DFT results

[DFT (PBEsol)] Al6Sc2Y (P6/mmm) (remark: without LO-TO splitting): highest-frequency Γ mode without LO–TO splitting = 420 1/cm
[DFT (PBEsol)] OsK2O2Br4 (I4/mmm): E_form = -1.19 eV/atom
[DFT (PBEsol)] SnPd2Mg (Fm-3m): lowest q = 0 optical phonon frequency ν_opt (minus sign if imaginary) = 98.97 1/cm
[DFT (PBEsol)] MgScTiCSn (Pmmm), +1.5% [010] uniaxial strain: mean atomic volume = 16.6 Å³ per atom
[HSE06 hybrid DFT] Pb2Ge3C (Cm), P = 6 GPa: calculated band-gap energy = 0.00 eV
[rVV10] Tl2ICl (Amm2) (remark: doubtful): largest Tl–ligand distance in the first coordination shell = 3.811 Å
[HSE12] GaNaS2 (P-3m1): calculated band-gap energy = 2.87 eV
[r2SCAN meta-GGA] AlZr3C (Pm-3m), at the lattice parameters of Ti3AlC: lowest q = 0 optical phonon frequency ν_opt (minus sign if imaginary) = 203.5 1/cm